Simulation summary

## the reaction Ru(cymene)(chd)* → Ru(cyclo[C(CH(CH3)2)CHCHC(CH2)CHCH])(chd)* + H* on Ru(0001) precovered with 5.0 H per nm², 1.59 nm² cell, chd: 1,3-cyclohexadiene, cymene: p-cymene
r²SCAN+rVV10//rev-vdW-DF2 results
remark: the same calculation in rev-vdW-DF2 missed its lab check on clean surfaces' barriers; the search may have missed a lower arrangement of the layer
reaction barrier measured from the adsorbed reactant: 0.36 eV
transition-state destabilization relative to the clean surface, both energies referenced to the gas (positive = less stable): 0.12 eV

## elementary step Mo((CH3)3CN)(ads) → Mo(ads) + (CH3)3CN(ads) on the Mo(111) surface
RPBE//rev-vdW-DF2 results
reaction barrier measured from the adsorbed reactant: 0.95 eV